Computed values

compound, space group, case, method, atomic volume [Å³/atom]
methane, C2/c, under an applied pressure of 6 GPa, r2SCAN+D3(BJ), 6
Ti3C, R-3c, -, GFN1-xTB (tight binding), 14
NaSnH, P21/m, -, MACE-MPA-0 (machine-learned potential), 21
Sn2Pb3Se2Te3, R3m, -0.8% [1-100] uniaxial strain, MACE-MPA-0 (machine-learned potential), 32
PbCdSnS3, P3m1, -0.75% (0001) biaxial strain, GGA-PBEsol, 23
Fe8Co2SnGe, I4/mmm, -, GGA-PBEsol, 12
MgHg2ZnO4, Cm, -, MACE-MPA-0 (machine-learned potential), 15
TiZr2N, Immm, -, r²SCAN, 17